{"compound": "Cr3Pd12Zn", "space_group": "P4/mmm", "method": "r2SCAN", "electronic density of states at the Fermi level N(EF) [per eV per atom]": 1.22}
{"compound": "TiFe2Co", "space_group": "F-43m", "method": "r2SCAN", "electronic density of states at the Fermi level N(EF) [per eV per atom]": 0.47}
{"compound": "PdCa2", "space_group": "Pnma", "method": "r2SCAN", "electronic density of states at the Fermi level N(EF) [per eV per atom]": 0.47}
{"compound": "Sn2Zn", "space_group": "Fm-3m", "method": "r2SCAN", "electronic density of states at the Fermi level N(EF) [per eV per atom]": 0.31}
{"compound": "ZnAl8", "space_group": "I4/mmm", "method": "r2SCAN", "electronic density of states at the Fermi level N(EF) [per eV per atom]": 0.32}
{"compound": "ordered PtIn0.5Al0.5", "space_group": "P63/mmc", "method": "r2SCAN", "electronic density of states at the Fermi level N(EF) [per eV per atom]": 0.26}
{"compound": "Ni7La3B2", "space_group": "R-3m", "method": "r2SCAN", "electronic density of states at the Fermi level N(EF) [per eV per atom]": 0.69}
{"compound": "RhWTa2", "space_group": "P4/mmm", "method": "r2SCAN", "electronic density of states at the Fermi level N(EF) [per eV per atom]": 0.67}
{"compound": "La9Mg5Ni4", "space_group": "P4/mmm", "method": "r2SCAN", "electronic density of states at the Fermi level N(EF) [per eV per atom]": 0.84}
{"compound": "Zn2Ba2Sb3", "space_group": "C2/m", "method": "r2SCAN+rVV10", "electronic density of states at the Fermi level N(EF) [per eV per atom]": 0.022}
{"compound": "Pt2La2Sb", "space_group": "P4/mbm", "method": "r2SCAN", "electronic density of states at the Fermi level N(EF) [per eV per atom]": 0.59}
{"compound": "Zr3PdS6", "space_group": "R-3", "method": "r2SCAN", "electronic density of states at the Fermi level N(EF) [per eV per atom]": 0.12}